With DFT (PBEsol), we obtain for BiMg₂O₆Y (space group No. 146) an effective mass of electrons of 0.47 mₑ. Calculations on Ta5V (space group P4/mmm) (+3% uniaxial strain along [110], other dimensions held) with hybrid DFT (HSE06) yield a DOS near EF (about ±0.2 eV) of 1.141 states/eV per atom, a strain energy of 14.44 meV atom⁻¹ and a tension-positive uniaxial stress of 7.944 GPa. Calculations on Bi₂Ga₅PSb₂ (space group No. 160) with DFT (r2SCAN) yield a formation enthalpy of -0.13 eV atom⁻¹. Calculations on Ga₂InPd₄Sc (space group No. 123) with MACE-MPA-0 (machine-learned potential) yield a formation enthalpy of -0.68 eV atom⁻¹. Calculations on BaZrS3 (space group Pm-3m) with DFT (r2SCAN) (remark: doubtful) yield a ⟨ε∞⟩ of 8.514 and a mean long-wavelength refractive index of 2.918. Calculations on B₃GaN₄ (space group No. 8) with DFT (r2SCAN) yield a K0 of 301 GPa. With MACE-MPA-0 (machine-learned potential), we obtain for B₃CZr₄ (space group No. 10) (remark: without LO-TO splitting) an ω_max(Γ) of 468 cm-1. With rVV10, we obtain for ClH₂Se (space group No. 1) (at 4 GPa) an atomic volume of 15.4 Å^3/atom. Calculations on Ca₂Pd (space group No. 139) with DFT (r2SCAN) yield a ρab (phonon-limited, 300 K) of 10.11 μΩ-cm, a phonon resistivity ρph parallel to c at room temperature of 7.512 μΩ-cm, an electron-phonon coupling constant λ of 0.136 and an average distance an electron travels between collisions at room temperature of 22.62 nm. Calculations on BiLaNa₂S₄ (space group No. 10) (+0.5% uniaxial strain along [100]) with DFT (PBEsol) (remark: without LO-TO splitting) yield an ω_max(Γ) of 258 cm-1. Calculations on GeSe₃Sn₂ (space group No. 156) with DFT (r2SCAN) (remark: without LO-TO splitting) yield an ω_max(Γ) of 186 cm-1. Calculations on Fe₂Ge₂La (space group No. 139) (+1.6% uniaxial strain along [100], other dimensions held) with DFT (r2SCAN) yield a lowest zone-centre optic mode frequency (negative when imaginary) of 104.3 cm-1. With DFT (r2SCAN), we obtain for TaGeP (space group P4/nmm) a lowest zone-centre optic mode frequency (negative when imaginary) of 89.05 cm-1. With LDA+U, we obtain for Mg₆O₈Ti (space group No. 225) (remark: without LO-TO splitting) an ω_max(Γ) of 669 cm-1. With DFT (r2SCAN), we obtain for Cu₂MgSrZn₂ (space group No. 164) an atomic volume of 19.4 Å^3/atom. Calculations on Ge₂La₂NbTi (space group No. 115) (+1% biaxial strain in the (001) plane) with hybrid DFT (HSE06) yield an atomic volume of 24.2 Å^3/atom.